HSE run on (10-10)-oriented Cd3S2Se surface (P6_3mc), 3.6-Å-thick slab finished: mean NN distance = 2.483 angstrom, film thickness (nucleus to nucleus) = 2.581 angstrom, min. internuclear distance = 2.459 angstrom
r²SCAN run on (11-20)-oriented B2PSb surface (R3m), 10.4-Å-thick slab finished: mean NN distance = 2.013 angstrom, film thickness (nucleus to nucleus) = 9.547 angstrom, min. internuclear distance = 1.900 angstrom
r²SCAN run on (110)-oriented Heusler ScPt2In surface, 6.9-Å-thick slab finished: mean NN distance = 2.745 angstrom, film thickness (nucleus to nucleus) = 5.017 angstrom, min. internuclear distance = 2.664 angstrom
HSE06+D3 run on Sb2SSe2 (R-3m), sheet, 1 layer finished: mean NN distance = 2.787 angstrom, separation of the outermost nuclei along the surface normal = 6.626 angstrom, cell length a = 3.957 angstrom
HSE run on SiN2 (Pa-3), (001) surface, 6.7 Å film finished: mean NN distance = 1.582 angstrom, film thickness (nucleus to nucleus) = 5.298 angstrom, min. internuclear distance = 1.442 angstrom
r²SCAN run on CoTi2Si2 (P4/mbm), (100) surface, 11.8 Å film finished: mean NN distance = 2.380 angstrom, film thickness (nucleus to nucleus) = 10.88 angstrom, min. internuclear distance = 2.228 angstrom
GGA-PBEsol run on Mg3Ir2PdIn3, (10-10) slab, roughly 13 angstroms thick, using the ordered phase's crystallographic axes, outermost indium atoms replaced by aluminum finished: mean NN distance = 2.619 angstrom, separation of the outermost nuclei along the surface normal = 11.74 angstrom, distance from a substituted site to the nearest host atom in the film = 2.384 angstrom
r²SCAN run on Zr5Fe4Rh (P4/mmm), (110) surface, 4.5 Å film finished: mean NN distance = 2.551 angstrom, film thickness (nucleus to nucleus) = 2.556 angstrom, min. internuclear distance = 2.529 angstrom
r²SCAN run on (010)-oriented Ti3Se surface (Cmcm), 14.1-Å-thick slab finished: mean NN distance = 2.581 angstrom, film thickness (nucleus to nucleus) = 12.85 angstrom, min. internuclear distance = 2.537 angstrom
GGA-PBEsol run on CaFeC, (100) film, about 12 Å thick (on the ordered crystal's own axes), with Sr for the outermost Ca finished: mean NN distance = 2.191 angstrom, separation of the outermost nuclei along the surface normal = 10.64 angstrom, distance from a substituted site to the nearest host atom in the film = 2.914 angstrom
GGA-PBEsol run on (100)-oriented PuMn2Si2 surface (I4/mmm), 3.8-Å-thick slab (remark: doubtful) finished: mean NN distance = 2.087 angstrom, film thickness (nucleus to nucleus) = 2.042 angstrom, min. internuclear distance = 1.969 angstrom
HSE run on (10-10)-oriented cesium calcium iodide surface (R-3c), 5.0-Å-thick slab finished: mean NN distance = 3.147 angstrom, film thickness (nucleus to nucleus) = 3.805 angstrom, min. internuclear distance = 2.950 angstrom
GGA-PBEsol run on (110)-oriented MgSc2Co surface (P4/mmm), 4.4-Å-thick slab finished: mean NN distance = 2.555 angstrom, film thickness (nucleus to nucleus) = 2.251 angstrom, min. internuclear distance = 2.420 angstrom
r²SCAN run on (010)-oriented MgNi5P2 surface (Immm), 6.4-Å-thick slab finished: mean NN distance = 2.215 angstrom, film thickness (nucleus to nucleus) = 5.237 angstrom, min. internuclear distance = 2.128 angstrom
r²SCAN run on Sc4HfRu (P4/mmm), (110) surface, 9.0 Å film finished: mean NN distance = 2.825 angstrom, film thickness (nucleus to nucleus) = 6.854 angstrom, min. internuclear distance = 2.594 angstrom
HSE run on (010)-oriented InAl2P2As surface (Cm), 8.0-Å-thick slab finished: mean NN distance = 2.386 angstrom, film thickness (nucleus to nucleus) = 6.583 angstrom, min. internuclear distance = 2.317 angstrom
r²SCAN run on (001)-oriented B19 VPt surface (Pmma), 19.0-Å-thick slab finished: mean NN distance = 2.659 angstrom, film thickness (nucleus to nucleus) = 17.26 angstrom, min. internuclear distance = 2.640 angstrom
GGA-PBEsol run on Ba4Mg5Y, (110) slab, roughly 12 angstroms thick, using the ordered phase's crystallographic axes, outermost barium atoms replaced by lanthanum finished: mean NN distance = 3.357 angstrom, separation of the outermost nuclei along the surface normal = 8.523 angstrom, distance from a substituted site to the nearest host atom in the film = 3.319 angstrom
HSE run on (11-20)-oriented YAgS2 surface (P3m1), 10.0-Å-thick slab finished: mean NN distance = 2.511 angstrom, film thickness (nucleus to nucleus) = 8.339 angstrom, min. internuclear distance = 2.371 angstrom
r²SCAN run on (110)-oriented MgNb2Rh3 surface (P4/mmm), 8.3-Å-thick slab finished: mean NN distance = 2.640 angstrom, film thickness (nucleus to nucleus) = 6.875 angstrom, min. internuclear distance = 2.571 angstrom
GGA-PBEsol run on Mn3Fe2Co, (010) slab, roughly 8 angstroms thick, using the ordered phase's crystallographic axes, outermost manganese atoms replaced by nickel (remark: doubtful) finished: mean NN distance = 2.361 angstrom, separation of the outermost nuclei along the surface normal = 6.189 angstrom, distance from a substituted site to the nearest host atom in the film = 2.351 angstrom
r²SCAN run on Fe2CoNi2 (R-3m), (10-11) surface, 4.3 Å film finished: mean NN distance = 2.320 angstrom, film thickness (nucleus to nucleus) = 2.856 angstrom, min. internuclear distance = 2.300 angstrom
r²SCAN run on (311)-oriented CaTl3 surface (Pm-3m), 8.6-Å-thick slab finished: mean NN distance = 3.084 angstrom, film thickness (nucleus to nucleus) = 6.297 angstrom, min. internuclear distance = 3.020 angstrom
r²SCAN run on Ta3B2 (P4/mbm), (101) surface, 8.7 Å film finished: mean NN distance = 2.185 angstrom, film thickness (nucleus to nucleus) = 7.904 angstrom, min. internuclear distance = 1.821 angstrom